When Sc6Bi5Te (scandium bismuth telluride) [C2/m] is calculated with r²SCAN+rVV10, the electronic DOS at the Fermi energy is 0.26 per eV per atom.